First-principles data

| Crystal | Space group | Theory | Magnetic moment [μB per atom] |
|---|---|---|---|
| silver gallium telluride (AgGaTe₂) | #122 | HSE06 | 0.00 |